DFT results

Formula, Symmetry, Case, Theory, Result, experimental value
GeBi2Te4, R-3m, "Mg_Ge center, 1 in every 4 substituted", r²SCAN+rVV10, lattice constant a 4.340 Å; unit-cell parameter c 41.97 Å; average nearest-neighbor distance at the 6-coordinate dopant site 2.981 Å; change in average atomic volume -0.011 %, -
NaBaCoH6, F-43m, -, DFT (r2SCAN), lattice constant a 7.574 Å, -
Nb5V3C3N5, P3m1, "Hf_Nb center (site 1 of 5), 20% Hf substitution", DFT (r2SCAN), lattice constant a 2.940 Å; unit-cell parameter c 22.26 Å; average nearest-neighbor distance at the 6-coordinate dopant site 2.269 Å; change in average atomic volume 1.368 %, -
BaMnP2Se8, P-3, -, DFT (r2SCAN), lattice constant a 6.225 Å; unit-cell parameter c 9.046 Å; crystallographic density Dx 4.846 g/cm³; mean nearest-neighbour distance 2.355 Å; shortest interatomic distance 2.160 Å, -
MgZrGa2, P4/mmm, -, DFT (r2SCAN), lattice constant a 4.222 Å; unit-cell parameter c 4.001 Å, -
Sc2CSe, R3m, -, hybrid DFT (HSE06), lattice constant a 3.786 Å; unit-cell parameter c 20.54 Å; crystallographic density Dx 3.534 g/cm³; mean nearest-neighbour distance 2.244 Å; shortest interatomic distance 2.054 Å, -
Ca2TaPt3Ge4, C222, -, DFT (r2SCAN), lattice constant a 5.871 Å; cell length b 5.876 Å; unit-cell parameter c 11.05 Å, -
Cu2ZnGeTe4, I-42m, "Zr substituting for Zn, 1 in 4", DFT (r2SCAN), lattice constant a 6.093 Å; unit-cell parameter c 12.02 Å; average nearest-neighbor distance at the 4-coordinate dopant site 2.764 Å; change in average atomic volume 2.426 %, -
ordered Mg0.5Zn0.5Te, I-42d, -, hybrid DFT (HSE06), lattice constant a 6.324 Å; unit-cell parameter c 12.54 Å; crystallographic density Dx 4.567 g/cm³; mean nearest-neighbour distance 2.702 Å; shortest interatomic distance 2.671 Å, -
2H-CuAlO2, P63/mmc, -, DFT (r2SCAN), lattice constant a 2.845 Å; unit-cell parameter c 11.29 Å, "a = 2.863, c = 11.314 Å (delafossite, 2H)"
Nb6NiAu, Pm-3, -, DFT (r2SCAN), lattice constant a 5.148 Å, -
HfSiC2, P3m1, -, DFT (r2SCAN), lattice constant a 3.301 Å; unit-cell parameter c 22.19 Å, -
VRh3, Pm-3m, "Mo substituting for V, 1 in 8", DFT (r2SCAN), lattice constant a 3.781 Å; average nearest-neighbor distance at the 12-coordinate dopant site 2.685 Å; change in average atomic volume 0.577 %, -
CrIrGa2, Fm-3m, -, DFT-PBEsol, lattice constant a 6.027 Å, -
BaMg8Al4, I4/mmm, "Au_Mg center (10-fold site), 1 in every 32 substituted", DFT (r2SCAN), lattice constant a 9.998 Å; unit-cell parameter c 5.763 Å; average nearest-neighbor distance at the 10-coordinate dopant site 2.951 Å; change in average atomic volume -1.163 %, -
PdAg2F5, P-1, -, DFT (r2SCAN), lattice constant a 5.470 Å; cell length b 6.101 Å; unit-cell parameter c 8.274 Å, -
Mg2Pd8Zn, Cmmm, "In_Mg center, 1 in every 6 substituted", DFT (r2SCAN), lattice constant a 5.641 Å; cell length b 5.640 Å; unit-cell parameter c 10.80 Å; average nearest-neighbor distance at the 12-coordinate dopant site 2.808 Å; change in average atomic volume 0.634 %, -
Rb2CaThSe4, P2/m, -, DFT (r2SCAN), lattice constant a 7.495 Å; cell length b 4.386 Å; unit-cell parameter c 8.330 Å, -
Fe3Co5, P3m1, "Au_Co center (site 1 of 5), 5% Au substitution", DFT (r2SCAN), lattice constant a 2.506 Å; unit-cell parameter c 16.84 Å; average nearest-neighbor distance at the 12-coordinate dopant site 2.558 Å; change in average atomic volume 2.055 %, -
LaYAgZn, F-43m, -, DFT (r2SCAN), lattice constant a 7.408 Å, -
Y2Sc5GaN8, C222, -, DFT (r2SCAN), lattice constant a 6.506 Å; cell length b 9.127 Å; unit-cell parameter c 6.508 Å, -
CaYIn6, P4/mmm, -, DFT (r2SCAN), lattice constant a 4.653 Å; unit-cell parameter c 9.267 Å, -
LiHoSe2, R-3m, -, DFT-PBEsol, lattice constant a 4.011 Å; unit-cell parameter c 18.96 Å; crystallographic density Dx 6.220 g/cm³; mean nearest-neighbour distance 2.795 Å; shortest interatomic distance 2.787 Å, -
SnPt2O6, -, nanosheet, DFT (r2SCAN), lattice constant a 3.143 Å; cell length b 16.28 Å; thickness d from the bottommost to the topmost atom 1.974 Å, -
Pd2TlSe3, P-3m1, "Ge_Tl center, 1 in every 6 substituted", DFT (r2SCAN), lattice constant a 7.424 Å; unit-cell parameter c 5.892 Å; average nearest-neighbor distance at the 6-coordinate dopant site 2.943 Å; change in average atomic volume -1.118 %, -
Ga2AlAs3, C2, -, DFT (r2SCAN), lattice constant a 12.68 Å; cell length b 5.670 Å; unit-cell parameter c 8.017 Å, -
FeRh4Si2, R-3m, -, DFT (r2SCAN), lattice constant a 4.066 Å; unit-cell parameter c 19.99 Å, -
ZnInAsSe, R3m, -, hybrid DFT (HSE06), lattice constant a 4.204 Å; unit-cell parameter c 20.43 Å; crystallographic density Dx 5.321 g/cm³; mean nearest-neighbour distance 2.511 Å; shortest interatomic distance 2.449 Å, -
In2GaAl3P6, Pm, -, DFT (r2SCAN), lattice constant a 6.879 Å; cell length b 3.966 Å; unit-cell parameter c 9.722 Å, -
GaAl2C, P6_3/mmc, -, DFT (r2SCAN), lattice constant a 3.052 Å; unit-cell parameter c 13.22 Å; crystallographic density Dx 4.226 g/cm³; mean nearest-neighbour distance 2.252 Å; shortest interatomic distance 2.045 Å, -
Sr2RhAuN, P4/mmm, "O_N center, 1 in every 6 substituted", DFT (r2SCAN), lattice constant a 5.347 Å; unit-cell parameter c 3.818 Å; average nearest-neighbor distance at the 2-coordinate dopant site 2.035 Å; change in average atomic volume -0.261 %, -
Sc2Zn2Sn, P4/mbm, -, DFT (r2SCAN), lattice constant a 6.802 Å; unit-cell parameter c 4.212 Å; crystallographic density Dx 5.784 g/cm³; mean nearest-neighbour distance 2.659 Å; shortest interatomic distance 2.403 Å, -